Calculated properties

## PtGeS (Pca21, #29)
r2SCAN results
lowest optical phonon at the zone centre (negative if imaginary): 109.9 cm⁻¹
mean lattice thermal conductivity at 300 K: 22.16 W/(m K)
mean lattice thermal conductivity at 300 K with a single isotope of each element: 22.98 W/(m K)

## chalcopyrite GaCuTe2, uniaxial strain ε = +1.5% along [110]
PBEsol results
lowest optical phonon at the zone centre (negative if imaginary): 56.06 cm⁻¹

## Bi2O2Se (I4/mmm), +4.5% shear strain between [001] and [110]
PET-MAD-S 1.6 (machine-learned potential) results
lowest optical phonon at the zone centre (negative if imaginary): 42.97 cm⁻¹

## In4HgSb4S (R3m, #160)
PBEsol results
lowest optical phonon at the zone centre (negative if imaginary): 16.51 cm⁻¹

## PbSb2O6 (C2/m, #12)
MACE-MPA-0 (machine-learned potential) results
lowest optical phonon at the zone centre (negative if imaginary): 36.47 cm⁻¹

## Al2Ga3InP6 (C222, #21)
r2SCAN results
lowest optical phonon at the zone centre (negative if imaginary): 88.29 cm⁻¹
mean lattice thermal conductivity at 300 K: 32.76 W/(m K)
mean lattice thermal conductivity at 300 K with a single isotope of each element: 33.22 W/(m K)

## SrPb5Te6 (C2/m)
MACE-MPA-0 (machine-learned potential) results
lowest optical phonon at the zone centre (negative if imaginary): 31.33 cm⁻¹

## IF3 (Cmc21)
HSE06+D3(BJ) results
lowest optical phonon at the zone centre (negative if imaginary): 35.67 cm⁻¹

## In5Sb3Te3 (Pmm2)
r2SCAN results
lowest optical phonon at the zone centre (negative if imaginary): 23.88 cm⁻¹

## Hf3C2 (P-3m1, #164), constrained to the Sc3C2 lattice
PBEsol results
lowest optical phonon at the zone centre (negative if imaginary): 82.17 cm⁻¹

## W2NbC2Si (Amm2)
PBEsol results
lowest optical phonon at the zone centre (negative if imaginary): 83.31 cm⁻¹

## RhTlRb2F6 (Fm-3m, #225)
optB88-vdW results
lowest optical phonon at the zone centre (negative if imaginary): -76.73 cm⁻¹